Relaxed structures from a DFT study of these cases:
- a 2-atom Nb cluster on TiN(111), with a full layer of O in the places of the next N
- a single Nb adatom on TiN(111), with a full layer of O in the places of the next N
- a 3-atom Nb cluster on TiN(111), with a full layer of O in the places of the next N
- a 4-atom Nb cluster on TiN(111), with a full layer of O in the places of the next N
- a 5-atom Nb cluster on TiN(111), with a full layer of O in the places of the next N
- a 6-atom Nb cluster on TiN(111), with a full layer of O in the places of the next N

They can include metastable forms and reference structures, such as a clean host or a free molecule. Learned potentials proposed many of the starting structures, and made any amorphous part.

A slab (N36Nb4O24Ti48), relaxed in r2SCAN+rVV10 with the first 48 atoms held:
112
Lattice="10.3475 0 0 -5.1737 8.9612 0 0 0 27.7" pbc="T T F"
O 1.725 0 2
O 6.898 0 2
O -0.862 1.494 2
O 4.311 1.494 2
O 1.725 2.987 2
O 6.898 2.987 2
O -0.862 4.481 2
O 4.311 4.481 2
O -3.449 5.974 2
O 1.725 5.974 2
O -0.862 7.468 2
O 4.311 7.468 2
Ti 3.449 0 2.95
Ti 8.623 0 2.95
Ti 0.862 1.494 2.95
Ti 6.036 1.494 2.95
Ti -1.725 2.987 2.95
Ti 3.449 2.987 2.95
Ti 0.862 4.481 2.95
Ti 6.036 4.481 2.95
Ti -1.725 5.974 2.95
Ti 3.449 5.974 2.95
Ti -4.312 7.468 2.95
Ti 0.862 7.468 2.95
N 0 0 4.17
N 5.174 0 4.17
N 2.587 1.494 4.17
N 7.761 1.494 4.17
N 0 2.987 4.17
N 5.174 2.987 4.17
N -2.587 4.481 4.17
N 2.587 4.481 4.17
N 0 5.974 4.17
N 5.174 5.974 4.17
N -2.587 7.468 4.17
N 2.587 7.468 4.17
Ti 1.725 0 5.389
Ti 6.898 0 5.389
Ti -0.862 1.494 5.389
Ti 4.311 1.494 5.389
Ti 1.725 2.987 5.389
Ti 6.898 2.987 5.389
Ti -0.862 4.481 5.389
Ti 4.311 4.481 5.389
Ti -3.449 5.974 5.389
Ti 1.725 5.974 5.389
Ti -0.862 7.468 5.389
Ti 4.311 7.468 5.389
N 3.455 0.01 6.611
N 8.622 0.002 6.616
N 0.868 1.49 6.61
N 6.035 1.497 6.618
N 3.456 2.986 6.612
N 8.619 2.986 6.62
N 0.859 4.476 6.602
N 6.039 4.478 6.614
N -1.729 5.976 6.613
N 3.457 5.973 6.601
N -4.304 7.468 6.609
N 0.863 7.479 6.62
Ti 0.005 0 7.818
Ti 2.589 1.491 7.829
Ti 7.749 1.483 7.825
Ti 0 2.98 7.816
Ti 5.186 2.991 7.845
Ti -2.577 4.486 7.84
Ti 2.577 4.493 7.788
Ti 0 5.965 7.797
Ti 5.184 5.983 7.838
Ti 2.603 7.447 7.82
Ti -2.566 7.49 7.8
Ti 5.172 0.02 7.855
N 4.325 1.49 9.027
N 1.71 3.005 9.017
N 4.308 4.491 9.016
N 1.704 6.007 9.045
N 4.287 7.469 9.034
N -3.456 8.93 9.033
N 6.902 0.018 9.084
N -0.846 1.495 9.068
N 6.936 2.97 9.075
N -0.852 4.487 9.067
N 6.899 5.934 9.051
N -0.867 7.48 9.074
Ti 3.419 2.987 10.13
Ti 0.842 4.538 10.222
Ti 3.432 5.991 10.228
Ti 5.976 7.354 10.182
Ti 3.423 0.047 10.281
Ti 0.905 1.489 10.259
Ti -1.695 2.976 10.324
Ti 6.044 4.37 10.342
Ti -1.732 5.986 10.297
Ti 0.853 7.508 10.312
Ti 3.457 8.954 10.295
Ti 6.036 1.567 10.351
O 7.843 1.474 11.248
O -2.54 4.488 11.245
O -0.005 5.997 11.238
O 2.589 7.458 11.243
O 5.188 0.021 11.369
O 0.078 3.007 11.357
O 5.187 5.989 11.394
O -2.612 7.436 11.371
O 5.186 8.918 11.373
O 2.485 4.555 11.453
O 5.7 2.863 11.928
Nb 4.326 4.254 12.337
Nb -3.438 8.946 12.439
Nb 4.119 1.531 12.606
Nb 1.921 2.755 12.579
O 2.409 1.133 13.887

A slab (N36Nb4O24Ti48), relaxed in RPBE with the first 48 atoms held:
112
Lattice="10.3475 0 0 -5.1737 8.9612 0 0 0 27.7" pbc="T T F"
O 1.725 0 2
O 6.898 0 2
O -0.862 1.494 2
O 4.311 1.494 2
O 1.725 2.987 2
O 6.898 2.987 2
O -0.862 4.481 2
O 4.311 4.481 2
O -3.449 5.974 2
O 1.725 5.974 2
O -0.862 7.468 2
O 4.311 7.468 2
Ti 3.449 0 2.95
Ti 8.623 0 2.95
Ti 0.862 1.494 2.95
Ti 6.036 1.494 2.95
Ti -1.725 2.987 2.95
Ti 3.449 2.987 2.95
Ti 0.862 4.481 2.95
Ti 6.036 4.481 2.95
Ti -1.725 5.974 2.95
Ti 3.449 5.974 2.95
Ti -4.312 7.468 2.95
Ti 0.862 7.468 2.95
N 0 0 4.17
N 5.174 0 4.17
N 2.587 1.494 4.17
N 7.761 1.494 4.17
N 0 2.987 4.17
N 5.174 2.987 4.17
N -2.587 4.481 4.17
N 2.587 4.481 4.17
N 0 5.974 4.17
N 5.174 5.974 4.17
N -2.587 7.468 4.17
N 2.587 7.468 4.17
Ti 1.725 0 5.389
Ti 6.898 0 5.389
Ti -0.862 1.494 5.389
Ti 4.311 1.494 5.389
Ti 1.725 2.987 5.389
Ti 6.898 2.987 5.389
Ti -0.862 4.481 5.389
Ti 4.311 4.481 5.389
Ti -3.449 5.974 5.389
Ti 1.725 5.974 5.389
Ti -0.862 7.468 5.389
Ti 4.311 7.468 5.389
N 3.448 0.002 6.649
N 6.041 1.491 6.642
N -1.728 2.994 6.638
N 3.446 2.993 6.646
N 0.858 4.486 6.644
N 6.038 4.484 6.637
N 3.45 5.974 6.646
N -4.308 7.464 6.65
N 0.866 7.464 6.645
N 3.452 8.949 6.637
N 0.863 1.497 6.656
N -1.728 5.978 6.652
Ti 2.593 1.498 7.86
Ti 7.799 1.482 7.864
Ti -0.013 3 7.879
Ti 5.176 2.994 7.85
Ti 2.571 4.481 7.89
Ti 7.754 4.484 7.891
Ti -0.01 5.985 7.897
Ti 5.179 5.965 7.887
Ti -2.583 7.489 7.896
Ti 2.583 7.468 7.901
Ti -0.006 8.947 7.868
Ti 5.173 8.958 7.87
N 6.92 0 9.11
N 4.307 1.492 9.119
N 9.481 1.492 9.129
N 1.719 3.002 9.139
N 6.911 2.987 9.108
N -0.851 4.477 9.144
N 4.311 4.485 9.094
N 1.713 5.969 9.125
N 6.885 5.977 9.137
N 4.325 7.472 9.14
N -0.872 7.487 9.152
N -3.45 8.943 9.16
Ti 6.102 1.49 10.241
Ti 0.806 1.501 10.313
Ti 3.468 3.033 10.325
Ti -1.751 5.94 10.325
Ti 3.421 5.997 10.328
Ti 0.913 7.452 10.314
Ti 8.649 0 10.418
Ti -1.713 3.001 10.412
Ti 0.845 4.522 10.424
Ti 6.031 4.475 10.35
Ti 6.018 7.415 10.434
Ti -1.719 8.95 10.419
O 0.007 0.002 11.382
O 7.797 1.494 11.366
O 2.534 1.557 11.424
O -0.014 2.992 11.375
O 7.74 4.461 11.383
O 2.601 7.469 11.385
O -0.058 6.04 11.53
O 5.396 0.1 11.572
O 5.299 2.812 11.572
O 2.474 4.504 11.61
O 5.145 5.945 11.622
O -2.68 7.389 11.583
Nb 4.251 4.278 12.464
Nb -0.986 7.852 12.644
Nb 5.204 1.49 13.341
Nb 2.903 1.153 13.39

A slab (N36Nb4O24Ti48), relaxed in PBEsol with the first 48 atoms held:
112
Lattice="10.3475 0 0 -5.1737 8.9612 0 0 0 27.7" pbc="T T F"
O 1.725 0 2
O 6.898 0 2
O -0.862 1.494 2
O 4.311 1.494 2
O 1.725 2.987 2
O 6.898 2.987 2
O -0.862 4.481 2
O 4.311 4.481 2
O -3.449 5.974 2
O 1.725 5.974 2
O -0.862 7.468 2
O 4.311 7.468 2
Ti 3.449 0 2.95
Ti 8.623 0 2.95
Ti 0.862 1.494 2.95
Ti 6.036 1.494 2.95
Ti -1.725 2.987 2.95
Ti 3.449 2.987 2.95
Ti 0.862 4.481 2.95
Ti 6.036 4.481 2.95
Ti -1.725 5.974 2.95
Ti 3.449 5.974 2.95
Ti -4.312 7.468 2.95
Ti 0.862 7.468 2.95
N 0 0 4.17
N 5.174 0 4.17
N 2.587 1.494 4.17
N 7.761 1.494 4.17
N 0 2.987 4.17
N 5.174 2.987 4.17
N -2.587 4.481 4.17
N 2.587 4.481 4.17
N 0 5.974 4.17
N 5.174 5.974 4.17
N -2.587 7.468 4.17
N 2.587 7.468 4.17
Ti 1.725 0 5.389
Ti 6.898 0 5.389
Ti -0.862 1.494 5.389
Ti 4.311 1.494 5.389
Ti 1.725 2.987 5.389
Ti 6.898 2.987 5.389
Ti -0.862 4.481 5.389
Ti 4.311 4.481 5.389
Ti -3.449 5.974 5.389
Ti 1.725 5.974 5.389
Ti -0.862 7.468 5.389
Ti 4.311 7.468 5.389
N 3.448 0.002 6.603
N 0.865 1.496 6.608
N 6.042 1.492 6.596
N -1.727 2.996 6.59
N 3.446 2.99 6.601
N 0.86 4.485 6.598
N 6.037 4.486 6.591
N -1.728 5.977 6.602
N 3.449 5.973 6.6
N -4.309 7.464 6.604
N 0.867 7.463 6.598
N 3.451 8.949 6.591
Ti 2.591 1.497 7.784
Ti 7.803 1.487 7.781
Ti -0.009 2.999 7.8
Ti 5.174 2.994 7.782
Ti -2.59 4.485 7.809
Ti 2.575 4.48 7.811
Ti -0.008 5.982 7.811
Ti 5.174 5.965 7.813
Ti -2.584 7.481 7.813
Ti 2.586 7.466 7.817
Ti -0.003 8.95 7.794
Ti 5.172 8.958 7.791
N 6.923 -0.001 8.999
N 4.31 1.491 9.012
N 9.478 1.492 9.016
N 1.713 3.002 9.031
N 6.916 2.99 8.996
N -0.85 4.478 9.033
N 4.309 4.485 8.985
N 1.711 5.97 9.02
N 6.885 5.978 9.023
N -0.87 7.483 9.029
N 4.324 7.471 9.033
N -3.453 8.941 9.051
Ti 6.114 1.495 10.111
Ti 0.785 1.499 10.188
Ti 3.459 3.028 10.186
Ti 6.047 4.481 10.201
Ti -1.758 5.938 10.189
Ti 3.42 5.989 10.205
Ti 0.905 7.459 10.187
Ti -1.718 2.995 10.259
Ti 0.843 4.522 10.291
Ti 6.017 7.42 10.293
Ti -1.718 8.958 10.263
Ti 3.467 8.958 10.264
O 0.006 0 11.211
O 7.791 1.496 11.204
O 2.517 1.55 11.238
O -0.015 2.991 11.204
O 7.741 4.467 11.213
O 2.595 7.464 11.216
O 5.418 0.099 11.387
O 5.295 2.84 11.371
O 2.475 4.499 11.422
O -0.061 6.022 11.375
O 5.152 5.954 11.425
O -2.67 7.396 11.4
Nb 4.261 4.295 12.257
Nb -0.942 7.803 12.373
Nb 5.231 1.486 13.038
Nb 2.957 1.16 13.14

A slab (N36Nb4O24Ti48), relaxed in RPBE with the first 48 atoms held:
112
Lattice="10.3475 0 0 -5.1737 8.9612 0 0 0 27.7" pbc="T T F"
O 1.725 0 2
O 6.898 0 2
O -0.862 1.494 2
O 4.311 1.494 2
O 1.725 2.987 2
O 6.898 2.987 2
O -0.862 4.481 2
O 4.311 4.481 2
O -3.449 5.974 2
O 1.725 5.974 2
O -0.862 7.468 2
O 4.311 7.468 2
Ti 3.449 0 2.95
Ti 8.623 0 2.95
Ti 0.862 1.494 2.95
Ti 6.036 1.494 2.95
Ti -1.725 2.987 2.95
Ti 3.449 2.987 2.95
Ti 0.862 4.481 2.95
Ti 6.036 4.481 2.95
Ti -1.725 5.974 2.95
Ti 3.449 5.974 2.95
Ti -4.312 7.468 2.95
Ti 0.862 7.468 2.95
N 0 0 4.17
N 5.174 0 4.17
N 2.587 1.494 4.17
N 7.761 1.494 4.17
N 0 2.987 4.17
N 5.174 2.987 4.17
N -2.587 4.481 4.17
N 2.587 4.481 4.17
N 0 5.974 4.17
N 5.174 5.974 4.17
N -2.587 7.468 4.17
N 2.587 7.468 4.17
Ti 1.725 0 5.389
Ti 6.898 0 5.389
Ti -0.862 1.494 5.389
Ti 4.311 1.494 5.389
Ti 1.725 2.987 5.389
Ti 6.898 2.987 5.389
Ti -0.862 4.481 5.389
Ti 4.311 4.481 5.389
Ti -3.449 5.974 5.389
Ti 1.725 5.974 5.389
Ti -0.862 7.468 5.389
Ti 4.311 7.468 5.389
N 3.451 0.007 6.649
N 0.862 1.494 6.644
N 6.029 1.496 6.649
N 3.446 2.992 6.642
N 8.62 2.983 6.642
N 0.856 4.479 6.649
N 6.036 4.481 6.644
N -1.723 5.968 6.649
N 3.454 5.979 6.649
N -4.306 7.468 6.642
N 0.862 7.468 6.647
N 3.454 8.956 6.649
Ti 2.589 1.506 7.897
Ti 7.752 1.479 7.88
Ti -0.012 2.983 7.897
Ti 5.162 2.991 7.896
Ti 2.579 4.495 7.88
Ti 7.763 4.468 7.897
Ti 0.005 5.983 7.888
Ti 5.183 5.983 7.897
Ti -2.57 7.468 7.88
Ti 2.576 7.468 7.888
Ti -5.164 8.953 7.897
Ti 0.005 8.952 7.888
N 1.721 0.001 9.132
N -0.86 1.497 9.133
N 4.303 1.508 9.124
N 1.726 2.984 9.133
N 6.9 2.991 9.132
N -0.871 4.466 9.124
N 4.314 4.478 9.133
N 1.718 5.986 9.148
N 6.895 5.974 9.132
N -0.849 7.468 9.148
N 4.328 7.468 9.124
N 1.718 8.95 9.148
Ti 3.403 0.042 10.293
Ti 8.682 0.019 10.294
Ti 6.023 1.554 10.293
Ti 0.849 4.42 10.294
Ti -1.771 5.932 10.294
Ti 3.508 5.955 10.294
Ti 0.862 1.494 10.426
Ti 3.439 3.004 10.408
Ti 8.613 2.97 10.408
Ti 6.036 4.481 10.426
Ti -4.292 7.468 10.408
Ti 0.862 7.468 10.365
O 0.025 0.009 11.377
O 2.566 1.51 11.377
O -0.004 2.961 11.377
O 5.17 3.013 11.377
O 7.74 4.464 11.377
O 5.199 5.965 11.377
O 7.765 1.501 11.538
O 2.591 4.474 11.538
O -2.595 7.468 11.538
O 5.036 0.238 11.732
O -0.138 5.735 11.732
O 2.864 7.468 11.733
Nb 1.67 6.07 12.678
Nb -0.752 7.468 12.677
Nb 1.67 8.866 12.677
Nb 0.862 7.468 14.716

A slab (N36Nb4O24Ti48), relaxed in PBEsol with the first 48 atoms held:
112
Lattice="10.3475 0 0 -5.1737 8.9612 0 0 0 27.7" pbc="T T F"
O 1.725 0 2
O 6.898 0 2
O -0.862 1.494 2
O 4.311 1.494 2
O 1.725 2.987 2
O 6.898 2.987 2
O -0.862 4.481 2
O 4.311 4.481 2
O -3.449 5.974 2
O 1.725 5.974 2
O -0.862 7.468 2
O 4.311 7.468 2
Ti 3.449 0 2.95
Ti 8.623 0 2.95
Ti 0.862 1.494 2.95
Ti 6.036 1.494 2.95
Ti -1.725 2.987 2.95
Ti 3.449 2.987 2.95
Ti 0.862 4.481 2.95
Ti 6.036 4.481 2.95
Ti -1.725 5.974 2.95
Ti 3.449 5.974 2.95
Ti -4.312 7.468 2.95
Ti 0.862 7.468 2.95
N 0 0 4.17
N 5.174 0 4.17
N 2.587 1.494 4.17
N 7.761 1.494 4.17
N 0 2.987 4.17
N 5.174 2.987 4.17
N -2.587 4.481 4.17
N 2.587 4.481 4.17
N 0 5.974 4.17
N 5.174 5.974 4.17
N -2.587 7.468 4.17
N 2.587 7.468 4.17
Ti 1.725 0 5.389
Ti 6.898 0 5.389
Ti -0.862 1.494 5.389
Ti 4.311 1.494 5.389
Ti 1.725 2.987 5.389
Ti 6.898 2.987 5.389
Ti -0.862 4.481 5.389
Ti 4.311 4.481 5.389
Ti -3.449 5.974 5.389
Ti 1.725 5.974 5.389
Ti -0.862 7.468 5.389
Ti 4.311 7.468 5.389
N 3.451 0.006 6.602
N 0.862 1.494 6.596
N 6.03 1.495 6.602
N -1.724 2.988 6.595
N 3.449 2.987 6.595
N 0.857 4.479 6.602
N 6.036 4.481 6.596
N -1.723 5.969 6.602
N 3.453 5.979 6.602
N -4.312 7.468 6.595
N 0.862 7.468 6.601
N 3.453 8.957 6.602
Ti 2.587 1.502 7.819
Ti 7.76 1.491 7.793
Ti -0.007 2.983 7.819
Ti 5.167 2.992 7.819
Ti 2.586 4.483 7.793
Ti 7.76 4.472 7.819
Ti 0.006 5.984 7.81
Ti 5.181 5.978 7.819
Ti -2.584 7.468 7.793
Ti 2.575 7.468 7.81
Ti -5.166 8.957 7.819
Ti 0.006 8.952 7.81
N 1.718 0 9.024
N -0.859 1.5 9.024
N 4.304 1.507 9.014
N 1.728 2.982 9.024
N 6.902 2.993 9.024
N -0.87 4.467 9.014
N 4.315 4.475 9.024
N 1.722 5.979 9.035
N 6.892 5.974 9.024
N -0.857 7.468 9.035
N 4.327 7.468 9.014
N 1.722 8.957 9.035
Ti 3.398 0.044 10.159
Ti 8.686 0.022 10.16
Ti 6.024 1.559 10.16
Ti 0.85 4.415 10.159
Ti -1.775 5.931 10.159
Ti 3.512 5.952 10.159
Ti 0.862 1.494 10.283
Ti 3.438 3.006 10.269
Ti 8.612 2.968 10.268
Ti 6.036 4.481 10.283
Ti -4.29 7.468 10.269
Ti 0.862 7.468 10.258
O 0.015 0.009 11.209
O 2.571 1.502 11.209
O 0 2.969 11.209
O 5.174 3.005 11.209
O 7.745 4.472 11.209
O 5.189 5.965 11.209
O 7.774 1.517 11.37
O 2.6 4.457 11.371
O -2.614 7.468 11.37
O 5.056 0.204 11.491
O -0.117 5.771 11.49
O 2.822 7.468 11.49
Nb 1.672 6.066 12.432
Nb -0.756 7.468 12.432
Nb 1.672 8.87 12.432
Nb 0.863 7.468 14.422

A slab (N36Nb5O24Ti48), relaxed in r2SCAN+rVV10 with the first 48 atoms held:
113
Lattice="10.3475 0 0 -5.1737 8.9612 0 0 0 27.7" pbc="T T F"
O 1.725 0 2
O 6.898 0 2
O -0.862 1.494 2
O 4.311 1.494 2
O 1.725 2.987 2
O 6.898 2.987 2
O -0.862 4.481 2
O 4.311 4.481 2
O -3.449 5.974 2
O 1.725 5.974 2
O -0.862 7.468 2
O 4.311 7.468 2
Ti 3.449 0 2.95
Ti 8.623 0 2.95
Ti 0.862 1.494 2.95
Ti 6.036 1.494 2.95
Ti -1.725 2.987 2.95
Ti 3.449 2.987 2.95
Ti 0.862 4.481 2.95
Ti 6.036 4.481 2.95
Ti -1.725 5.974 2.95
Ti 3.449 5.974 2.95
Ti -4.312 7.468 2.95
Ti 0.862 7.468 2.95
N 0 0 4.17
N 5.174 0 4.17
N 2.587 1.494 4.17
N 7.761 1.494 4.17
N 0 2.987 4.17
N 5.174 2.987 4.17
N -2.587 4.481 4.17
N 2.587 4.481 4.17
N 0 5.974 4.17
N 5.174 5.974 4.17
N -2.587 7.468 4.17
N 2.587 7.468 4.17
Ti 1.725 0 5.389
Ti 6.898 0 5.389
Ti -0.862 1.494 5.389
Ti 4.311 1.494 5.389
Ti 1.725 2.987 5.389
Ti 6.898 2.987 5.389
Ti -0.862 4.481 5.389
Ti 4.311 4.481 5.389
Ti -3.449 5.974 5.389
Ti 1.725 5.974 5.389
Ti -0.862 7.468 5.389
Ti 4.311 7.468 5.389
N 0.855 1.494 6.61
N 6.038 1.498 6.614
N 3.446 2.99 6.612
N 8.621 2.986 6.619
N 0.857 4.473 6.607
N 6.034 4.484 6.612
N -1.729 5.973 6.61
N 3.461 5.968 6.606
N -4.311 7.467 6.612
N 0.864 7.461 6.615
N -1.726 8.959 6.615
N 3.462 8.958 6.618
Ti 5.178 0 7.805
Ti 2.577 1.489 7.821
Ti 7.763 1.474 7.814
Ti -0.001 2.979 7.85
Ti 5.174 2.982 7.82
Ti -2.588 4.482 7.848
Ti 2.576 4.502 7.839
Ti -0.015 5.961 7.826
Ti -2.586 7.458 7.843
Ti 2.599 7.451 7.797
Ti 5.179 5.976 7.855
Ti -5.146 8.958 7.868
N 6.914 0.004 9.05
N 1.732 5.963 9.043
N -0.876 7.438 9.044
N 1.716 0 9.064
N -0.849 1.486 9.066
N 4.321 1.502 9.058
N 1.732 2.972 9.062
N 6.898 2.987 9.056
N -0.864 4.477 9.061
N 4.304 4.5 9.057
N 6.894 5.979 9.074
N 4.304 7.471 9.081
Ti 0.879 7.416 10.128
Ti -1.678 2.986 10.239
Ti 3.414 3.039 10.24
Ti 6.005 4.535 10.247
Ti -1.773 8.945 10.159
Ti 0.875 1.482 10.314
Ti 6.057 1.577 10.312
Ti 0.863 4.436 10.269
Ti -1.777 5.911 10.291
Ti 3.446 5.988 10.317
Ti -4.308 7.473 10.309
Ti 3.486 8.957 10.278
O 0.04 8.931 11.217
O 2.684 1.507 11.339
O 0.004 2.979 11.278
O 2.557 4.507 11.257
O -0.003 5.92 11.307
O 5.162 6 11.276
O -5.149 8.96 11.278
O 7.7 4.42 11.407
O -2.497 7.496 11.434
O 2.501 7.524 11.375
O 7.863 1.38 11.468
O 5.042 3.183 11.458
Nb 6.754 2.658 12.479
Nb 4.486 1.27 12.69
Nb 1.158 8.41 12.933
Nb -0.016 6.219 13.345
Nb -1.669 7.796 13.381

A slab (N36Nb5O24Ti48), relaxed in r2SCAN+rVV10 with the first 48 atoms held:
113
Lattice="10.3475 0 0 -5.1737 8.9612 0 0 0 27.7" pbc="T T F"
O 1.725 0 2
O 6.898 0 2
O -0.862 1.494 2
O 4.311 1.494 2
O 1.725 2.987 2
O 6.898 2.987 2
O -0.862 4.481 2
O 4.311 4.481 2
O -3.449 5.974 2
O 1.725 5.974 2
O -0.862 7.468 2
O 4.311 7.468 2
Ti 3.449 0 2.95
Ti 8.623 0 2.95
Ti 0.862 1.494 2.95
Ti 6.036 1.494 2.95
Ti -1.725 2.987 2.95
Ti 3.449 2.987 2.95
Ti 0.862 4.481 2.95
Ti 6.036 4.481 2.95
Ti -1.725 5.974 2.95
Ti 3.449 5.974 2.95
Ti -4.312 7.468 2.95
Ti 0.862 7.468 2.95
N 0 0 4.17
N 5.174 0 4.17
N 2.587 1.494 4.17
N 7.761 1.494 4.17
N 0 2.987 4.17
N 5.174 2.987 4.17
N -2.587 4.481 4.17
N 2.587 4.481 4.17
N 0 5.974 4.17
N 5.174 5.974 4.17
N -2.587 7.468 4.17
N 2.587 7.468 4.17
Ti 1.725 0 5.389
Ti 6.898 0 5.389
Ti -0.862 1.494 5.389
Ti 4.311 1.494 5.389
Ti 1.725 2.987 5.389
Ti 6.898 2.987 5.389
Ti -0.862 4.481 5.389
Ti 4.311 4.481 5.389
Ti -3.449 5.974 5.389
Ti 1.725 5.974 5.389
Ti -0.862 7.468 5.389
Ti 4.311 7.468 5.389
N 8.631 0.003 6.614
N 0.859 1.489 6.612
N 6.039 1.492 6.616
N -1.723 2.986 6.619
N 3.445 2.977 6.61
N 0.847 4.481 6.601
N 6.044 4.481 6.609
N -1.723 5.976 6.619
N 3.445 5.985 6.61
N -4.309 7.47 6.616
N 0.859 7.473 6.612
N -1.717 8.959 6.614
Ti 2.579 1.466 7.839
Ti 7.76 1.486 7.841
Ti 0.017 2.989 7.837
Ti 5.174 2.994 7.803
Ti 2.571 4.481 7.777
Ti 7.757 4.481 7.839
Ti 0.017 5.973 7.837
Ti 5.174 5.967 7.803
Ti -2.588 7.476 7.84
Ti 2.579 7.495 7.839
Ti 5.181 0.003 7.866
Ti -5.167 8.959 7.866
N 4.301 1.474 9.046
N 1.706 2.987 9.038
N 4.333 4.481 9.02
N 1.706 5.974 9.038
N 4.301 7.488 9.045
N 1.735 0.02 9.076
N 9.481 1.499 9.09
N 6.899 2.99 9.07
N -0.853 4.481 9.057
N 6.899 5.971 9.07
N -0.867 7.462 9.089
N 1.735 8.942 9.076
Ti 3.4 2.983 10.113
Ti 3.4 5.979 10.111
Ti 6.028 1.417 10.202
Ti -4.32 7.545 10.201
Ti 8.585 0.011 10.336
Ti 0.858 1.472 10.333
Ti -1.677 2.989 10.271
Ti 0.849 4.481 10.291
Ti 6.084 4.481 10.29
Ti -1.677 5.972 10.271
Ti 0.858 7.49 10.334
Ti -1.763 8.951 10.336
O 5.169 0.009 11.281
O 2.614 1.562 11.336
O 0.041 2.988 11.271
O 0.04 5.974 11.271
O 2.615 7.398 11.337
O 5.17 8.953 11.281
O 7.742 1.534 11.418
O 5.033 2.98 11.381
O 2.629 4.481 11.352
O 5.034 5.982 11.38
O -2.606 7.428 11.417
O -2.303 4.481 11.544
Nb 6.7 3.16 12.522
Nb 6.699 5.801 12.522
Nb 3.729 3.274 13.013
Nb 3.727 5.694 13.009
Nb 5.456 4.484 14.551

A slab (N36Nb5O24Ti48), relaxed in r2SCAN+rVV10 with the first 48 atoms held:
113
Lattice="10.3475 0 0 -5.1737 8.9612 0 0 0 27.7" pbc="T T F"
O 1.725 0 2
O 6.898 0 2
O -0.862 1.494 2
O 4.311 1.494 2
O 1.725 2.987 2
O 6.898 2.987 2
O -0.862 4.481 2
O 4.311 4.481 2
O -3.449 5.974 2
O 1.725 5.974 2
O -0.862 7.468 2
O 4.311 7.468 2
Ti 3.449 0 2.95
Ti 8.623 0 2.95
Ti 0.862 1.494 2.95
Ti 6.036 1.494 2.95
Ti -1.725 2.987 2.95
Ti 3.449 2.987 2.95
Ti 0.862 4.481 2.95
Ti 6.036 4.481 2.95
Ti -1.725 5.974 2.95
Ti 3.449 5.974 2.95
Ti -4.312 7.468 2.95
Ti 0.862 7.468 2.95
N 0 0 4.17
N 5.174 0 4.17
N 2.587 1.494 4.17
N 7.761 1.494 4.17
N 0 2.987 4.17
N 5.174 2.987 4.17
N -2.587 4.481 4.17
N 2.587 4.481 4.17
N 0 5.974 4.17
N 5.174 5.974 4.17
N -2.587 7.468 4.17
N 2.587 7.468 4.17
Ti 1.725 0 5.389
Ti 6.898 0 5.389
Ti -0.862 1.494 5.389
Ti 4.311 1.494 5.389
Ti 1.725 2.987 5.389
Ti 6.898 2.987 5.389
Ti -0.862 4.481 5.389
Ti 4.311 4.481 5.389
Ti -3.449 5.974 5.389
Ti 1.725 5.974 5.389
Ti -0.862 7.468 5.389
Ti 4.311 7.468 5.389
N 3.434 0 6.6
N 8.63 0 6.61
N 0.865 1.495 6.619
N 6.032 1.504 6.61
N -1.722 2.989 6.617
N 3.446 2.992 6.612
N 0.871 4.479 6.614
N 6.044 4.483 6.614
N -1.728 5.969 6.612
N 3.452 5.973 6.617
N -4.309 7.466 6.619
N 0.858 7.457 6.61
Ti 5.157 0 7.775
Ti 10.343 0 7.838
Ti 2.605 1.492 7.836
Ti 7.762 1.486 7.804
Ti 0 2.997 7.84
Ti 5.166 3.015 7.838
Ti -0.008 5.947 7.839
Ti 5.173 5.965 7.841
Ti -2.569 7.47 7.836
Ti 2.588 7.476 7.805
Ti -2.58 4.479 7.867
Ti 2.594 4.483 7.868
N 6.918 0 9.02
N 4.293 1.493 9.038
N 6.888 3.006 9.045
N 1.714 5.955 9.046
N -0.881 7.469 9.039
N 1.733 0 9.056
N -0.861 1.491 9.07
N 1.72 2.982 9.089
N -0.852 4.501 9.076
N 4.322 4.461 9.077
N 6.894 5.979 9.089
N 4.312 7.471 9.069
Ti 5.986 1.496 10.11
Ti 0.812 7.465 10.113
Ti -1.733 3.063 10.201
Ti 3.44 5.899 10.203
Ti 3.434 0 10.292
Ti 8.677 -0.001 10.299
Ti 0.911 1.494 10.267
Ti 3.444 3.01 10.335
Ti 0.823 4.471 10.337
Ti 5.997 4.491 10.337
Ti -1.73 5.951 10.335
Ti -4.263 7.468 10.266
O 2.626 1.493 11.271
O 5.202 2.916 11.337
O 2.582 4.489 11.282
O 7.756 4.472 11.281
O 0.027 6.044 11.334
O -2.548 7.468 11.271
O 5.218 0.001 11.354
O 7.622 1.499 11.378
O -0.017 2.949 11.419
O 5.157 6.013 11.42
O 2.446 7.464 11.381
O 0.273 0 11.535
Nb 9.289 1.327 12.519
Nb 4.117 7.633 12.516
Nb 6.317 1.217 13.011
Nb 1.149 7.763 13.02
Nb 8.058 0.01 14.549
